* Si, zinc-iron pair (Zn(Si)–Fe(i)), charge 0, spin 2, about Cs symmetry, nucleus: Si with 4 Si at 2.36 to 2.41 Å and 1 Fe at 2.75 Å, 2.75 Å from the atom with the most spin: HSE06 site spin magnetisation (Voronoi-cell integration) 0.026 electrons, net s-electron spin within the atom's projector augmented-wave sphere 0.003 electrons, site-projected net spin of p character (PAW sphere) 0.013 electrons, Nd↑ − Nd↓ in the atom's PAW sphere 0.001 electrons
* monoclinic HfO2, titanium-vacancy pair (Ti(Hf)–V(O)), charge +1, spin 1/2, on the O site with 3 Hf at a mean 2.08 Å, about C1 symmetry, nucleus: Hf with 7 O at 2.06 to 2.27 Å, 3.32 Å from the atom with the most spin: HSE06 site spin magnetisation (Voronoi-cell integration) 0.003 electrons, Nd↑ − Nd↓ in the atom's PAW sphere 0.002 electrons